First-principles data

VMoN [I4₁md] / PBEsol / density of states within about 0.2 eV of the Fermi level 0.475 states/eV per atom / Drude plasma energy (mean over directions) 3.541 eV / Drude plasma energy (in the basal plane) 3.465 eV / Drude plasma energy (along c) 3.689 eV / resistivity times mean free path, ρλ (mean over directions) 14.57 10⁻¹⁶ Ω m² / resistivity times mean free path, ρλ (in the basal plane) 15.66 10⁻¹⁶ Ω m²